Computed values

L12 PtNi3 [Pm-3m], (111) surface, 10.6 Å film by PBE => average nearest-neighbour interatomic distance 2.547 Å, z_max − z_min of the slab's atomic positions 8.462 Å, shortest interatomic distance 2.516 Å
ordered Mg0.25Cd0.25Zn0.5S(11-20) surface [P3m1], d_slab = 7.8 Å by PBEsol => average nearest-neighbour interatomic distance 2.330 Å, z_max − z_min of the slab's atomic positions 6.647 Å, shortest interatomic distance 2.234 Å
ordered In0.5Ga0.5P0.5As0.5(11-20) surface [R3m], d_slab = 8.3 Å by PBE => average nearest-neighbour interatomic distance 2.440 Å, z_max − z_min of the slab's atomic positions 6.804 Å, shortest interatomic distance 2.345 Å
rutile SnO2(100) surface [P42/mnm], d_slab = 14.5 Å by PBE => average nearest-neighbour interatomic distance 2.067 Å, z_max − z_min of the slab's atomic positions 14.23 Å, shortest interatomic distance 2.026 Å
ordered W0.5Mo0.5Si2(010) surface [Cmmm], d_slab = 15.7 Å by PBE => average nearest-neighbour interatomic distance 2.578 Å, z_max − z_min of the slab's atomic positions 14.26 Å, shortest interatomic distance 2.522 Å
CuPt-ordered Ga2PAs [R3m], (11-20) surface, 4.0 Å film by PBE => average nearest-neighbour interatomic distance 2.351 Å, z_max − z_min of the slab's atomic positions 2.613 Å, shortest interatomic distance 2.313 Å
ordered Ga0.5In0.5As0.5Sb0.5(11-20) surface [R3m], d_slab = 4.4 Å by PBE => average nearest-neighbour interatomic distance 2.562 Å, z_max − z_min of the slab's atomic positions 3.187 Å, shortest interatomic distance 2.441 Å
ordered Ga0.25Al0.75P0.25Sb0.75(010) surface [Cm], d_slab = 4.2 Å by PBEsol => average nearest-neighbour interatomic distance 2.466 Å, z_max − z_min of the slab's atomic positions 2.951 Å, shortest interatomic distance 2.299 Å
Br1 Co2 P1(11-20) surface [P-6m2], d_slab = 4.8 Å by PBEsol => average nearest-neighbour interatomic distance 2.188 Å, z_max − z_min of the slab's atomic positions 4.891 Å, shortest interatomic distance 2.132 Å
Mo4SeS3Te4, sheet by PBE => average nearest-neighbour interatomic distance 2.540 Å, thickness excluding van der Waals radii 3.550 Å, length of lattice vector a 6.764 Å, mean bond length at the S site for 3-fold coordination 2.434 Å, mean bond length at the Se site for 3-fold coordination 2.569 Å
Al1 As1 Fe6 N2(100) surface [I-42m], d_slab = 10.4 Å by PBE => average nearest-neighbour interatomic distance 1.966 Å, z_max − z_min of the slab's atomic positions 9.450 Å, shortest interatomic distance 1.778 Å
B2 RuZr [Pm-3m], (110) surface, 13.7 Å film by PBEsol => average nearest-neighbour interatomic distance 2.741 Å, z_max − z_min of the slab's atomic positions 11.50 Å, shortest interatomic distance 2.634 Å
Al1 Ga2 N3(010) surface [Imm2], d_slab = 19.1 Å by PBE => average nearest-neighbour interatomic distance 1.911 Å, z_max − z_min of the slab's atomic positions 17.45 Å, shortest interatomic distance 1.853 Å
Mo [Im-3m], (110) surface, 11.2 Å film by PBE => average nearest-neighbour interatomic distance 2.663 Å, z_max − z_min of the slab's atomic positions 8.733 Å, shortest interatomic distance 2.645 Å
Au1 Cu1 In1(001) surface [Cmcm], d_slab = 6.8 Å by PBE => average nearest-neighbour interatomic distance 2.741 Å, z_max − z_min of the slab's atomic positions 4.979 Å, shortest interatomic distance 2.652 Å
CsSrBr3 [Pnma], (100) surface, 12.6 Å film by PBEsol => average nearest-neighbour interatomic distance 3.066 Å, z_max − z_min of the slab's atomic positions 11.07 Å, shortest interatomic distance 2.871 Å
Ca1 Co1 Ni1 P2(100) surface [I-4m2], d_slab = 3.8 Å by PBEsol => average nearest-neighbour interatomic distance 2.257 Å, z_max − z_min of the slab's atomic positions 2.312 Å, shortest interatomic distance 2.127 Å
fcc Co(111) surface, d_slab = 10.2 Å by PBE => average nearest-neighbour interatomic distance 2.456 Å, z_max − z_min of the slab's atomic positions 8.067 Å, shortest interatomic distance 2.446 Å
Cu1 O1(101) surface [P42/mmc], d_slab = 10.1 Å by PBEsol => average nearest-neighbour interatomic distance 1.874 Å, z_max − z_min of the slab's atomic positions 8.586 Å, shortest interatomic distance 1.822 Å
PdAg3 [P-6m2], (11-20) surface, 5.6 Å film by PBEsol => average nearest-neighbour interatomic distance 2.720 Å, z_max − z_min of the slab's atomic positions 4.101 Å, shortest interatomic distance 2.670 Å
Nb1 Zr1(001) surface [P21/m], d_slab = 11.3 Å by PBEsol => average nearest-neighbour interatomic distance 2.776 Å, z_max − z_min of the slab's atomic positions 9.516 Å, shortest interatomic distance 2.727 Å
As3 Mg2 Sn2(11-20) surface [R3m], d_slab = 4.0 Å by PBE => average nearest-neighbour interatomic distance 2.724 Å, z_max − z_min of the slab's atomic positions 3.410 Å, shortest interatomic distance 2.616 Å
ordered In0.75Al0.25P(11-20) surface [P3m1], d_slab = 8.1 Å by PBEsol => average nearest-neighbour interatomic distance 2.447 Å, z_max − z_min of the slab's atomic positions 6.718 Å, shortest interatomic distance 2.310 Å
hcp Sc [P63/mmc], (0001) surface, 20.6 Å film by PBE => average nearest-neighbour interatomic distance 3.182 Å, z_max − z_min of the slab's atomic positions 17.94 Å, shortest interatomic distance 3.151 Å
MnNbAs2 [P-3m1], (10-10) surface, 6.2 Å film by PBE => average nearest-neighbour interatomic distance 2.505 Å, z_max − z_min of the slab's atomic positions 5.365 Å, shortest interatomic distance 2.472 Å
Cd3ZnSe4 [P3m1], (11-20) surface, 4.2 Å film by PBEsol => average nearest-neighbour interatomic distance 2.490 Å, z_max − z_min of the slab's atomic positions 2.670 Å, shortest interatomic distance 2.369 Å
Li1 Ta1 Zr1(10-10) surface [P63/mmc], d_slab = 8.2 Å by PBE => average nearest-neighbour interatomic distance 2.688 Å, z_max − z_min of the slab's atomic positions 7.788 Å, shortest interatomic distance 2.568 Å
Ge2 Mo3 Si4(001) surface [C2/m], d_slab = 12.4 Å by PBE => average nearest-neighbour interatomic distance 2.581 Å, z_max − z_min of the slab's atomic positions 10.63 Å, shortest interatomic distance 2.515 Å
O1-CoO2, two-dimensional crystal, 2L by PBE+D3(BJ) => average nearest-neighbour interatomic distance 1.877 Å, thickness excluding van der Waals radii 6.332 Å, mean layer spacing 4.446 Å
orthorhombic TiNiSi(001) surface [Pnma], d_slab = 14.1 Å by PBE => average nearest-neighbour interatomic distance 2.399 Å, z_max − z_min of the slab's atomic positions 12.79 Å, shortest interatomic distance 2.273 Å
Al1 O6 Sc1 Y2(11-20) surface [P-6m2], d_slab = 5.3 Å by PBEsol => average nearest-neighbour interatomic distance 1.961 Å, z_max − z_min of the slab's atomic positions 3.597 Å, shortest interatomic distance 1.771 Å
ordered Mg0.5Zn0.5Se, thin (11-20)-oriented layer, thickness ≈ 8 Å, indexed as {110} in the underlying cubic cell, Te substituted for the outermost Se by PBEsol => average nearest-neighbour interatomic distance 2.454 Å, thickness excluding van der Waals radii 7.314 Å, nearest-neighbour distance from a substitution site to the rest of the slab 2.544 Å